First-principles data

We ran GGA-PBEsol on tetragonal NiNbGe in I4/mmm, No. 139 (remark: without LO-TO splitting) and found that its highest-frequency Γ mode without LO–TO splitting is 304 cm-1. When tetragonal Ti$_{6}$CN$_{2}$ in P4$_{2}$/mnm, No. 136 is calculated with GGA-PBEsol (remark: without LO-TO splitting), the highest-frequency Γ mode without LO–TO splitting is 700 cm-1. When tetragonal Fe$_{4}$RuV$_{5}$ in P4/mmm, No. 123 is calculated with MACE-MPA-0 (machine-learned potential) (remark: without LO-TO splitting), the highest-frequency Γ mode without LO–TO splitting is 283 cm-1. We ran PET-OMat-S (machine-learned potential) on hexagonal PtHf$_{6}$Te$_{2}$ in P$\bar{6}$2m, No. 189 (remark: without LO-TO splitting) and found that its highest-frequency Γ mode without LO–TO splitting is 167 cm-1. We ran PET-OMat-S (machine-learned potential) on trigonal In$_{2}$CaGe$_{2}$ in P$\bar{3}$m1, No. 164 (remark: without LO-TO splitting) and found that its highest-frequency Γ mode without LO–TO splitting is 172 cm-1. We ran PET-OMAD-S (machine-learned potential) on tetragonal TaGeSb in P4/nmm, No. 129 (remark: without LO-TO splitting) and found that its highest-frequency Γ mode without LO–TO splitting is 227 cm-1. We ran GGA-PBEsol on AgSnBi in I4mm (remark: without LO-TO splitting) and found that its highest-frequency Γ mode without LO–TO splitting is 106 cm-1. We ran GGA-PBEsol on orthorhombic Cu$_{2}$Cs$_{2}$SSe in Amm2, No. 38 (remark: without LO-TO splitting) and found that its highest-frequency Γ mode without LO–TO splitting is 409 cm-1. When LiLa2NbO6 in P21/c is calculated with SevenNet-l3i5+D3(BJ) (machine-learned potential) (remark: without LO-TO splitting), the highest-frequency Γ mode without LO–TO splitting is 686 cm-1. When orthorhombic ZrGeSSe$_{3}$ in Cmc2$_{1}$, No. 36 is calculated with rVV10 (remark: without LO-TO splitting), the highest-frequency Γ mode without LO–TO splitting is 383 cm-1. When cubic GaCoFeSi in F$\bar{4}$3m, No. 216 is calculated with GGA-PBEsol (remark: without LO-TO splitting), the highest-frequency Γ mode without LO–TO splitting is 307 cm-1. When ScHf4N4 in I4/m is calculated with GGA-PBEsol (remark: without LO-TO splitting), the highest-frequency Γ mode without LO–TO splitting is 563 cm-1. When Cs2SnCl2At2 in I4/mmm is calculated with GGA-PBEsol (remark: without LO-TO splitting), the highest-frequency Γ mode without LO–TO splitting is 109 cm-1. When hexagonal AlTaTiN in P$\bar{6}$m2, No. 187 is calculated with GGA-PBEsol (remark: without LO-TO splitting), the highest-frequency Γ mode without LO–TO splitting is 593 cm-1. When monoclinic Sn$_{2}$Ag$_{3}$Au$_{4}$ in C2/m, No. 12 is calculated with MACE-MPA-0 (machine-learned potential) (remark: without LO-TO splitting), the highest-frequency Γ mode without LO–TO splitting is 118 cm-1. We ran GGA-PBEsol on hexagonal potassium dichloroiodate (KICl$_{2}$) in P6$_{3}$/mmc, No. 194 (remark: without LO-TO splitting) and found that its highest-frequency Γ mode without LO–TO splitting is 289 cm-1. When monoclinic Ca$_{4}$BaTe$_{5}$ in C2/m, No. 12 is calculated with PET-OMat-S (machine-learned potential) (remark: without LO-TO splitting), the highest-frequency Γ mode without LO–TO splitting is 188 cm-1. When tetragonal Nb$_{2}$TiZr$_{2}$N$_{5}$ in I4mm, No. 107 is calculated with GGA-PBEsol (remark: without LO-TO splitting), the highest-frequency Γ mode without LO–TO splitting is 627 cm-1. We ran GGA-PBEsol on W2IrRh in P4/mmm (remark: without LO-TO splitting) and found that its highest-frequency Γ mode without LO–TO splitting is 192 cm-1. When V4AuCuC2 in P-6m2 is calculated with PET-OMAD-S (machine-learned potential) (remark: without LO-TO splitting), the highest-frequency Γ mode without LO–TO splitting is 712 cm-1. When tetragonal In$_{5}$Ti$_{2}$Zr in I4/mmm, No. 139 is calculated with PET-OMat-S (machine-learned potential) (remark: without LO-TO splitting), the highest-frequency Γ mode without LO–TO splitting is 233 cm-1. We ran GGA-PBEsol on tetragonal AgZrMg in P4/nmm, No. 129 (remark: without LO-TO splitting) and found that its highest-frequency Γ mode without LO–TO splitting is 248 cm-1. We ran GGA-PBEsol on monoclinic Al$_{4}$Cu$_{2}$Co in C2/m, No. 12 (remark: without LO-TO splitting) and found that its highest-frequency Γ mode without LO–TO splitting is 410 cm-1. We ran PET-OMat-S (machine-learned potential) on monoclinic Sr$_{6}$S$_{5}$Se in C2/m, No. 12 (remark: without LO-TO splitting) and found that its highest-frequency Γ mode without LO–TO splitting is 228 cm-1.